formula & symmetry & case & method & remark & result \\
\hline
cubic intermetallic Ni$_3$Cu & Pm$\bar{3}$m, #221 & (2 2 1) face & DFT (r2SCAN) & - & surface formation energy 2.23 J m-2 \\
orthorhombic iron cobalt boride Fe$_2$CoB$_2$ & Cmmm, #65 & double counting: fixed, bands: r2scan, kelvin: 600 & r2SCAN+DMFT at 600 K with a fixed double counting & - & relative change in ρ at one-tenth of the assumed scattering rate 13 %; electronic contribution to the thermal conductivity at 600 K (DMFT) 14.9 W m⁻¹ K⁻¹ \\
inverse perovskite Ti$_3$AlN & - & wavelength: 633, thickness: 10 & DFT-PBEsol & - & minimum plasma energy over polarizations 2.04 eV; ratio of the second-largest to the largest principal plasma energy 1; reflectivity at 633 nm 55 %; quasi-static Q$_{LSPR}$ (−ε$_1$/ε$_2$) at 633 nm 0.00; CIE L* 79; a* (redness/greenness) -2 \\
tetragonal EuCuTeF & P4/nmm, #129 & - & DFT (r2SCAN) & with spin-orbit coupling & signed distance to the hull of all other phases (positive above) 45 meV atom⁻¹ \\
hexagonal Ni$_6$GeSb & P$\bar{6}$m2, #187 & - & DFT (r2SCAN) & - & magnetic moment per atom 0.00 μ_B/atom \\
rhombohedral thulium ruthenium oxide Tm$_6$RuO$_{12}$ & R$\bar{3}$, #148 & (0001) face & DFT (r2SCAN) & - & WF 5.82 eV \\
trigonal InGeTe$_3$ & P$\bar{3}$1m, #162 & - & HSE06 with spin-orbit coupling where it matters, over all directions & - & CBM effective mass 0.25 m_0 \\
CaCu5-type YCo$_5$ & - & (21$\bar{3}$1) face & DFT (r2SCAN) & - & surface formation energy 2.05 J m-2 \\